Calculated properties

Within PBEsol ΔSCF on r2SCAN+rVV10 geometries, a W atom (bonded to 4 N, and to Mo of the surface) of intact adsorbed W(NtBu)2(NMe2)2 on bare Mo(110) (coverage 0.65 per nm²) (remark: not checked against measurements; partly dissociated, with a bond stretched by over 18%; at best metastable, as a reacted form is lower; less sure for a transition metal in a compound) is found to have a core-level W 4f7/2 binding-energy shift (relative to W bonded to 4 N in gaseous W(NtBu)2(NMe2)2, after adding the adsorbate-free surface's work function) of -1.28 eV.